First-principles data

| Crystal | Space group | Theory | WF [eV] |
|---|---|---|---|
| (11-26) rhombohedral Nb7Zn6 surface | R-3m, #166 | r2SCAN | 4.14 |